Simulation summary

Compound  Symmetry  Case  Theory  Electron affinity [eV]
HfGeSe  P4/nmm  (100) surface, 11.1 Å film  DFT (r2SCAN)  4.38
GdSeO3Cl  Pnma, orthorhombic  (010) face, t_film = 3.5 Å  HISS  1.82